## bare Co(0001) surface relative to amorphous SiO2 with 4.1 OH nm⁻², initial uptake of bis(cyclopentadienyl)cobalt with no inhibitor, partial pressure of the precursor: 10 Pa
transition-state theory on optB88-vdW//r2SCAN+rVV10 (no better than guessing on published processes) results
remark: r2SCAN+rVV10 missed its lab check on sticking probabilities; first steps on ideal surfaces, not a film's selectivity; one patch of a glass that a learned potential made; the slab has a lower form; this approach missed its lab check on selectivity; uptake on Co(0001) may be too high
log10 of the uptake rate on Co(0001) over that on SiO2 (150 °C): 7.1
log10 of the uptake rate on Co(0001) over that on SiO2 (250 °C): 5.6
log10 of the uptake rate on Co(0001) over that on SiO2 (350 °C): 4.6